DFT results

Within PET-MAD-S 1.6 (machine-learned potential), Ra2LuMoO6 in Fm-3m is found to have a bulk modulus of 120 GPa.

Within DFT-PBEsol, Ba2Sr4Bi3O2 in I4/mmm is found to have a bulk modulus of 37 GPa.

Within r2SCAN+D3(BJ), SiGe3S8 in P1 is found to have a bulk modulus of 17 GPa.

Ru3Co5Ni2 in Cm was studied in MACE-MPA-0 (machine-learned potential), where its bulk modulus equals 224 GPa.

Within DFT-PBEsol, YAuSi in Cmc2_1 is found to have a bulk modulus of 99 GPa.

Y6RuRh5 in Cmmm was studied in PET-OMat-S (machine-learned potential), where its bulk modulus equals 108 GPa.

ScAgAl in P-62c was studied in PET-OMAD-S (machine-learned potential) (remark: doubtful), where its bulk modulus equals 88 GPa.

Sr4AlGa5 in Amm2 was studied in DFT-r2SCAN, where its bulk modulus equals 39 GPa.

Within DFT-r2SCAN, Lu3ScC2F4 in Cm is found to have a bulk modulus of 121 GPa.

V4Fe5Ga in P4/mmm was studied in DFT-PBEsol, where its bulk modulus equals 235 GPa.

Hf2Ta2V3C7 in R-3m was studied in DFT-PBEsol, where its bulk modulus equals 301 GPa.

TiSi4C5 in Cm was studied in DFT-PBEsol, where its bulk modulus equals 208 GPa.